With HSE06@PBE, we obtain for a sheet of WMoS4 an EA of 3.74 eV.
Calculations on a nanosheet of ordered In0.75Ga0.25Te (biaxial strain ε_∥ = +3%) with LDA yield an EA of 4.80 eV.
Calculations on a nanosheet of ScSbS3 with rSCAN (remark: doubtful) yield an EA of 5.24 eV.
With rSCAN, we obtain for a nanosheet of ZrS2 (with the lattice vectors of ZrSe2) an EA of 5.95 eV.
With PBE, we obtain for a sheet of Sn3Se5S (remark: doubtful) an EA of 5.28 eV.
With PBE, we obtain for a nanosheet of ordered Cd0.5Zn0.5Cl2 (biaxial strain ε_∥ = +0.5%) an EA of 3.88 eV.
Calculations on a sheet of SnO (+3% uniaxial strain along a shortest lattice vector) with PBEsol yield an EA of 2.57 eV.
Calculations on a sheet of PbO (+6% uniaxial strain in its plane, at right angles to a shortest lattice vector) with PBEsol yield an EA of 2.00 eV.
With HSE06@PBE, we obtain for a sheet of WS2 an EA of 3.32 eV.
Calculations on a nanosheet of BiSb3Se3Te3 (uniaxially strained in-plane by +3%, normal to a shortest lattice vector, remaining dimensions unchanged) with r2SCAN (remark: doubtful) yield an EA of 4.82 eV.
With PBEsol, we obtain for a nanosheet of InSbSe2Te (remark: doubtful) an EA of 5.03 eV.
Calculations on a nanosheet of InSbS3 with HSE06@PBE yield an EA of 4.33 eV.